DFT results

We ran rev-vdW-DF2 on adsorbed Ta(CH3O)2 on ε-TaN(10-11) (N termination) (remark: this method missed its lab check) and found that its E_form using solid Ta and CH4, H2O and H2 gases as references is -1.17 eV.

When an O vacancy near the interface in Hf0.5Zr0.5O2/SiO2/Si(001) (0.8 Å into the amorphous SiO2 from interface 3, the second interface of SiO2 with Hf0.5Zr0.5O2, at a site bonded to 1 Hf + 1 Si + 1 Zr, Fermi level at the VBM of Si, against O2 molecules) is calculated with HISS (remark: one site in one model; not converged with the cell's size; not checked against measurements), the E_form(q = +2) is 5.51 eV.

We ran rev-vdW-DF2 on CH3N(CH)CCHN(CH2)CH2 adsorbed on Ni-terminated δ-Ni2Si(100) (axes b < a < c) (remark: this method missed its lab check) and found that its formation energy relative to CH4(g), NH3(g) and H2(g) is 7.34 eV.

When an interstitial O2 molecule in amorphous Ga-Zn oxide (Ga:Zn = 5:1) (at a site beside a void where it rests at charge 0 as a triplet O2 molecule, with O bonded to no metal, and O bonded to no metal, Fermi level at the conduction band minimum, against O2 gas) is calculated with DD-PBE0 (remark: a learned potential made the glass; not checked against measurements, and a related check on crystals missed; without dispersion; one site in one model), the E_form, charge state 0 is 1.04 eV, the E_form, charge state -1 is -0.48 eV and the E_form, charge state -2 is -1.91 eV.

When a substitutional fluorine impurity (F_O) in an amorphous oxide of In and Ga in the atomic ratio 1:2 (n-type limit (EF at the CBM), chemical potentials set by ½F2 and ½O2, original first shell of the O site: Ga at 1.82 Å, In at 2.10 and 2.21 Å) is calculated with DFT-HSE06 (remark: a learned potential made the glass; not checked against measurements; one site in one model), the E_form, charge state +1 is -0.84 eV.

We ran optB88-vdW//rev-vdW-DF2 on the adsorption system MoO(N(CH3)2) on molybdenum (111) (remark: the same calculation in rev-vdW-DF2 missed its lab check) and found that its energy of formation from Mo(s), CH4(g), NH3(g), H2O(g) and H2(g) is -1.26 eV.

We ran HISS on interstitial O in amorphous Ga2O3 (at a site where it rests at charge 0 as a peroxide ion, with O bonded to Ga at 1.95 Å, Ga at 1.97 Å, and O bonded to Ga at 1.91 Å, Ga at 2.03 Å, Fermi level at the conduction band minimum, against ½O2) (remark: a learned potential made the glass; not checked against measurements, and a related check on crystals missed; a single hole may be bound too weakly; one site in one model) and found that its E_form, charge state -1 is -0.71 eV.

We ran DFT-r2SCAN on a substitutional chlorine impurity (Cl_O) in amorphous In-Ga-Zn-O of composition In:Ga:Zn = 3:2:1 (EF = EC, μ = ½E(Cl2) and ½E(O2), site with original d(O–Ga) = 1.82 Å, d(O–Zn) = 1.88 Å, d(O–In) = 2.14 Å) (remark: a learned potential made the glass; not checked against measurements; one site in one model) and found that its E_form, charge state +1 is 1.96 eV and its E_form, charge state -1 is 4.15 eV.